First-principles data

Fr2KGdCl6 in Fm-3m
functional: r²SCAN+rVV10
highest NQR transition frequency for Cl: 1.79 MHz